First-principles data

CuF₅Hg (P1̄, triclinic), neutral vacancy on the F sublattice (V_F) (next to 2 Cu), 28-atom supercell, referenced to the pure elements / SevenNet-l3i5 (machine-learned potential) (remark: doubtful) / energy of formation 1.0 eV
Sc₅Te₂ (Cmcm, orthorhombic), neutral vacancy on the Sc sublattice (V_Sc) (site 2 of 5), in the scandium-rich limit, using a cell of 28 atoms / LDA (remark: doubtful: it includes the strain energy of another functional's geometry) / energy of formation 1.0 eV
Al₂As₃Ga₆N₅ (P1, triclinic), neutral H interstitial (Hᵢ), 32-atom supercell, referenced to the pure elements / GGA-PBEsol (remark: doubtful: it relaxed to a cell whose proportions differ from the given one's by over 8%) / energy of formation 0.3 eV
ordered Ga₁.₂₅Al₀.₇₅NP (R3m, rhombohedral), neutral Ga-on-Al antisite defect (Ga_Al) (next to 3 N and 1 P), 48-atom supercell, referenced to the pure elements / MACE-MPA-0 (machine-learned potential) / energy of formation 1.2 eV
RbMgIrCl6 (P312), neutral H interstitial, 27-atom cell, from the pure elements / optPBE-vdW (remark: doubtful: it includes the strain energy of another functional's geometry) / energy of formation 1.2 eV
Ba₅Ca₄Sr₄ (P1̄, triclinic), neutral vacancy on the Ba sublattice (V_Ba) (site 1 of 3), 26-atom supercell, referenced to the pure elements / GGA-PBEsol / energy of formation 1.0 eV
As₂LaRhRu (I4̄m2, tetragonal), neutral Ru self-interstitial (Ruᵢ), 25-atom supercell, referenced to the pure elements / HSE (remark: doubtful: it includes the strain energy of another functional's geometry) / energy of formation 1.8 eV
CuCo3Ni2S8 (R3m), neutral Cu-on-Ni antisite (6-fold site), 28-atom cell, from the pure elements / HSE (remark: doubtful: it includes the strain energy of another functional's geometry) / energy of formation 1.7 eV